Computed values

With r2SCAN+rVV10, we obtain for 4H-SiC(11-20), clean before adsorbing 14.9 F nm⁻² (surface area of 1.07 nm² per cell) (remark: a rebuilt layer, which a real surface needn't reach; this method missed its lab check on level shifts) a highest occupied level of the slab's upper half (relative to vacuum) of -6.76 eV and a lowest unoccupied level of the slab's upper half (relative to vacuum) of -6.21 eV.

With rev-vdW-DF2, we obtain for an ordered monolayer of the carboxylic acid C7HF5O2 (R-COOH → RCOO* + ½ H2, R = pentafluorophenyl) on (111) face of bare silver (packing density 3.47 molecules/nm², 2 per supercell) (remark: not checked against measurements) a reaction energy per molecule (from the uncoated surface and the gas, negative if favourable) of -0.71 eV, a reaction energy per area (from the uncoated surface and the gas, negative if favourable) of -2.5 eV/nm² and a work function of the uncoated surface of 4.78 eV.

Calculations on V_O + N near the interface of a-HfO2 on a-In3GaZn2O8 (z = 6.4 Å into amorphous In3GaZn2O8, with z = 0 at interface 1) with DFT (r2SCAN) (remark: one site in one model; shallow levels aren't counted; the defect moves or rebonds away from this site; includes a wider rearrangement of the stack; a more oxidized form may be more stable; its depth differs with its charge) yield a stable charge with the Fermi level at the VBM of amorphous In3GaZn2O8 of 5 e.

Calculations on tungsten replacing hafnium complexed with magnesium replacing hafnium in hafnium zirconate (HfZrO4) [Pc] (polar orthorhombic phase, Hf and Zr in alternate (001) planes, charge 0, atom: Mg with 7 O at 2.04 to 2.44 Å, part of the defect) with DFT (r2SCAN) yield a Bader charge of Mg (ground state) of 1.71 e.

With DFT (r2SCAN), we obtain for a Zn atom (bonded to 4 O; 2.59 Å from the defect) at interstitial H (charge +1; as a hydroxyl; nearest metals Ga at 2.5 Å, Zn at 2.6 Å, Ga at 2.7 Å, In at 2.7 Å and In at 2.8 Å) in amorphous mixed oxide of indium, gallium and zinc in the atomic proportions 1:1:2 (remark: such values missed their lab check; a learned potential made the glass; includes a lasting rearrangement of the glass) a quadrupole coupling C_Q of ⁶⁷Zn of -23.8 MHz and a field-gradient asymmetry η of 0.25.

With PBEsol on HSE06 geometries, we obtain for hydrogen in an interstitial position complexed with aluminum replacing hafnium in hafnium(IV) oxide (HfO2) [Pca2_1] (charge +1, spin 1/2, about C1 symmetry, nucleus: O with 2 Hf at 2.04 to 2.13 Å and 1 O at 2.29 Å, with the most spin) (remark: a lower, rearranged state exists; the electron may be partly the host's own) an isotropic ¹⁷O hyperfine coupling a of -23.3 MHz, an axial ¹⁷O hyperfine coupling b (A∥ = a + 2b) of -76.0 MHz, a quadrupole coupling eQVzz/h of ¹⁷O of -7.79 MHz and a net spin on the atom (in its Voronoi cell) of 0.492 electrons.

With optB88-vdW on rev-vdW-DF2 geometries, we obtain for an ordered monolayer of the carboxylic acid C12H24O3 (R-COOH → RCOO* + ½ H2, R = 11-hydroxyundecyl) on bare TiN(100) (4.48 molecules per nm², 2 per cell) (remark: not checked against measurements) a reaction energy per molecule (from the uncoated surface and the gas, negative if favourable) of -3.81 eV.

With hybrid DFT (HSE06), we obtain for C on B's site in BN [F-43m] (net spin 1 μB at charge 0 and 0 μB at charge -1) (remark: one charge is never the lowest (negative U)) a transition level above valence band (0/-1) of 5.02 eV and a transition level below conduction band (0/-1) of 0.77 eV.

With r2SCAN with semicore states, we obtain for the 90 O atoms in amorphous Ga-Zn oxide (Ga:Zn = 1:1) (defect-free, quenched sample 8) (remark: such values missed their lab check; a learned potential made the glass) a mean size of the quadrupole coupling C_Q of ¹⁷O (over all) of 4.21 MHz, a mean size of the quadrupole coupling C_Q of ¹⁷O (over the 53 bonded to 3 metals) of 4.99 MHz and a mean size of the quadrupole coupling C_Q of ¹⁷O (over the 35 bonded to 4 metals) of 2.93 MHz.

Calculations on a C atom (in C4H11N2Sb; bonded to 3 H and N; C-N 1.47 Å; one of 2 alike) of the adsorbed product of the step O-Sb(NMe2)2* + H → O-Sb(NMe2)(NMeCH2)* + H2 (earlier: Sb(NMe2)3 binds at O-H and loses NMe2 as HNMe2) on (101) surface of α-cristobalite SiO2 with a single-silanol density of 4.9 nm⁻² (θ = 0.61 nm⁻²) with r2SCAN on r2SCAN+rVV10 geometries (remark: the product may have lower forms) yield a Bader charge of C (ground state) of 0.32 e and a range of the initial-state C 1s shifts over the like atoms (highest less lowest) of 0.07 eV.

Calculations on Cd-substituted ZnO (P63mc, Zn-site dopant fraction 1.39%, dopant density 5.9×10²⁰ cm⁻³) (periodic doping, neutral charge state, lattice vectors held at pristine r2SCAN values, 3m symmetry at the dopant) with DFT (r2SCAN) (remark: not checked against measurements) yield a mean nearest-neighbor distance of Cd of 2.161 Å, a shortest nearest-neighbor distance of Cd of 2.156 Å, a longest nearest-neighbor distance of Cd of 2.176 Å, a displacement of Cd from the lattice site of 0.01 Å and a mean nearest-neighbor distance of the replaced atom in the undoped host of 1.973 Å.

Calculations on SiI3N(C(CH3)(NCH3))(CH3) adsorbed on Ni/Si-terminated NiSi(010) (axes b < a < c) with rev-vdW-DF2 (remark: a lower, chelated state may have been missed) yield a longest Si-I bond length within the adsorbate of 2.51 Å.

Calculations on an In atom (bonded to 5 O; to 6 O without the defect; 2.49 Å from the defect) at an O vacancy (charge +2; the missing O was bonded to 2 In, 1 Ga and 1 Zn; nearest metals Zn at 2.2 Å, Ga at 2.3 Å, In at 2.5 Å, In at 2.5 Å and Ga at 3.2 Å) in amorphous mixed oxide of indium, gallium and zinc in the atomic proportions 4:1:1 with DFT (r2SCAN) (remark: not checked against measurements; a learned potential made the glass; includes a lasting rearrangement of the glass; without the cell's charged background, about 0.2 eV higher per unit of positive charge; with the core hole its sign may differ) yield an initial-state In 1s binding-energy shift (relative to its element's mean in the defect-free film) of 0.29 eV and an initial-state In 1s binding-energy shift (relative to the same atom without the defect) of 0.23 eV.

Calculations on Ag3Sn [Pmmn] (D0a, cell axes b < c < a, (010) plane sheared toward [100], stress-free in all other components) with DFT (r2SCAN) yield a strain energy (at 1.4% shear strain) of 0.4 meV/atom, a strain energy (at 3.5% shear strain) of 2.3 meV/atom, a strain energy (at 7% shear strain) of 9.0 meV/atom, a strain energy (at 8.8% shear strain) of 13.6 meV/atom, a strain energy (at 9.6% shear strain) of 16.3 meV/atom and a strain energy (at 10.5% shear strain) of 19.0 meV/atom.

Calculations on Ca/Sn co-doped rocksalt AlN with 12.5% Ca and 12.5% Sn on the cation sites (zero stress, one Al36Ca6Sn6N48 special quasirandom structure (SQS)) with r2SCAN+rVV10 (remark: not checked against measurements) yield a lattice constant a of 4.237 Å.

Calculations on a W atom (bonded to 6 C, and to Ga of the surface) of intact adsorbed W(CO)6 on clean GaN(10-10) (θ = 1.01 nm⁻²) with r2SCAN on r2SCAN+rVV10 geometries (remark: at best metastable, as a reacted form is lower) yield a Bader charge of W (ground state) of 1.53 e, a Bader charge of W (with the core hole, counting its charge) of 1.23 e and an adsorbate's gain of Bader electrons with the core hole (which overstates the charge transfer) of 0.32.

With DFT (r2SCAN), we obtain for an O atom (bonded to 3 In and 1 Ga; 3.56 Å from the defect) at an O vacancy (charge 0; the missing O was bonded to 4 In; nearest metals In at 1.8 Å, In at 2.1 Å, In at 2.3 Å, In at 2.7 Å and Ga at 3.7 Å) in amorphous oxide of In and Ga in the atomic ratio 2:1 (remark: not checked against measurements; a learned potential made the glass; with the core hole its sign may differ) an initial-state O 1s binding-energy shift (relative to its element's mean in the defect-free film) of -0.11 eV and an initial-state O 1s binding-energy shift (relative to the same atom without the defect) of -0.22 eV.

With DFT (r2SCAN), we obtain for Ta at the Σ19 (331)[1-10] symmetric tilt grain boundary in fcc Cu (substituting for Cu 2.3 Å from the boundary plane, one solute atom per 1.11 nm²) (remark: this method missed its lab check) a segregation energy from a substitutional site in bulk Cu (negative if bound) of -0.52 eV.

With optB88-vdW//rev-vdW-DF2, we obtain for the reaction CHNH2* → CHNH* + H* on Al/Cu-terminated η2-CuAl(001) (axes b < c < a) (remark: not checked against measurements) a reaction energy (each species adsorbed separately) of -0.24 eV.

Calculations on SiHCl3(ad) → SiHCl2(ad) + Cl(ad) on Co/Si-terminated CoSi(100) precovered with PF3 at 4.3 × 10¹⁴ cm⁻² (in-plane cell area 1.17 nm²) with harmonic transition-state theory on rev-vdW-DF2 (remark: this method missed its lab check on clean surfaces' barriers; an adsorbed state may be short-lived; the saddle has no imaginary mode on a rigid slab; an earlier saddle may be higher) yield a log10 of the forward rate constant in s⁻¹ (200 °C) of -3.1, a log10 of the forward rate constant in s⁻¹ (300 °C) of -0.6 and a log10 of the forward rate constant in s⁻¹ (400 °C) of 1.1.

Calculations on (V_O + Cl) near the interface of monolayer MoS2 with an overlying amorphous HfO2 film (z = 1.1 Å into amorphous HfO2, with z = 0 at interface 1) with r2SCAN+rVV10 (remark: one site in one model; the defect moves or rebonds away from this site; a lower structure may be missing; not checked against measurements) yield a passivation reaction energy (negative if exothermic) exchanging atoms with Cl2 molecules (Fermi level at mid-gap of monolayer MoS2) of -1.10 eV and a passivation reaction energy (negative if exothermic) from HCl, releasing 1/2 H2 (Fermi level at mid-gap of monolayer MoS2) of -0.14 eV.

Calculations on the gas-phase ligand exchange Cu(iPr-amd) + SiH(CH3)3 → CuH + Si(CH3)3(N(C(CH3)(NCH(CH3)2))(CH(CH3)2)) (iPr-amd: N,N'-diisopropylacetamidinate) with ωB97X-D3(BJ) yield a reaction entropy at 298 K and 1 bar of -38.9 J/(mol K) and a zero-point contribution to the reaction enthalpy of -1.4 kJ/mol.

With LAK on r2SCAN geometries, we obtain for an In atom (neighbours O at 2.12, 2.16, 2.24 and 2.42 Å; nearest metal Zn at 3.14 Å; 2.63 Å from the defect) with the most spin in its sphere at an O vacancy holding one H (charge 0; as H on metal; the missing O was bonded to 1 In, 1 Ga and 1 Zn; nearest metals Ga at 1.7 Å, Zn at 2.2 Å, In at 2.6 Å, Zn at 3.1 Å and Zn at 3.5 Å) in low-density a-InGaZnO4 (ρ = 5.53 g/cm³) (remark: a learned potential made the glass; this form is never the stable one in HSE06) a net s spin on the atom (in its PAW sphere) of 0.213 electrons, a net p spin on the atom (in its PAW sphere) of 0.095 electrons and a net d spin on the atom (in its PAW sphere) of -0.011 electrons.

Calculations on an O atom (bonded to 2 In and 2 Zn; 3.88 Å from the defect) at an O vacancy holding one H (charge +1; as H on metal; the missing O was bonded to 1 In and 2 Zn; nearest metals Zn at 1.9 Å, In at 1.9 Å, Zn at 2.4 Å, In at 3.4 Å and In at 3.5 Å) in amorphous oxide of In and Zn in the atomic ratio 2:1 with HSE06 on r2SCAN geometries (remark: such values missed their lab check; a learned potential made the glass) yield a quadrupole coupling C_Q of ¹⁷O of -2.24 MHz.